DFT results

crystal; symmetry; system; functional; result
LiAg2VO4; I-42m; -; r²SCAN; formation energy -1.7 eV per atom
ScIn2Ga3O9; P6_3cm; temperature: 300; Boltzmann equation in PET-MAD, on a structure that the potential relaxed and DFT didn't; "mean lattice thermal conductivity at 300 K by the Boltzmann equation in a learned potential 11.60 W/(m K); lattice thermal conductivity in its best direction at 300 K by the Boltzmann equation in a learned potential 13.91 W/(m K); lattice thermal conductivity in its worst direction at 300 K by the Boltzmann equation in a learned potential 10.45 W/(m K); ratio of the best direction's lattice thermal conductivity to the worst's at 300 K by the Boltzmann equation in a learned potential 1.33; mean lattice thermal conductivity with one isotope of each element at 300 K by the Boltzmann equation in a learned potential 11.85 W/(m K); mean width of the phonons, as a share of their frequency, at 300 K by the Boltzmann equation in a learned potential 1.6 %"
Cs3Ag3As2; R-3m; -; GGA-PBEsol; volume 32 Å³ per atom
RhSn; P213; -; r²SCAN; magnetic moment 0.0 μB per atom